formula  case  method  remark  result
polar Pca2₁ phase of ZrO2 with 3.12 cat.% Sr and 3.12 cat.% W  stress-free, one quasi-random Zr30SrWO64 cell, single domain, axis 1 the long one and 3 along the polarization as counted from fluorite  DFT (r2SCAN)  not checked against measurements  second-order elastic constant C11 287 GPa; second-order elastic constant C22 363 GPa; second-order elastic constant C33 354 GPa; second-order elastic constant C23 118 GPa; second-order elastic constant C13 80 GPa; second-order elastic constant C12 109 GPa
wurtzite AlN co-doped with Zn (16.7% of cation sites) and Zr (16.7% of cation sites)  (0001) film at -1% biaxial strain, one quasi-random Al32Zn8Zr8N48 cell, single domain  DFT (LDA)  not checked against measurements  second-order elastic constant C11 318 GPa; second-order elastic constant C12 156 GPa; second-order elastic constant C13 134 GPa; second-order elastic constant C33 280 GPa; second-order elastic constant C44 83 GPa
wurtzite AlN co-doped with Zn (8.33% of cation sites) and Zr (8.33% of cation sites)  (0001) film at 0% biaxial strain, one quasi-random Al40Zn4Zr4N48 cell, single domain  r2SCAN+rVV10  not checked against measurements  second-order elastic constant C11 358 GPa; second-order elastic constant C12 144 GPa; second-order elastic constant C13 116 GPa; second-order elastic constant C33 323 GPa; second-order elastic constant C44 105 GPa
wurtzite AlN co-doped with In (4.17% of cation sites) and Y (4.17% of cation sites)  stress-free, one quasi-random Al44In2Y2N48 cell, single domain  DFT (r2SCAN)  not checked against measurements  second-order elastic constant C11 369 GPa; second-order elastic constant C12 137 GPa; second-order elastic constant C13 109 GPa; second-order elastic constant C33 350 GPa; second-order elastic constant C44 111 GPa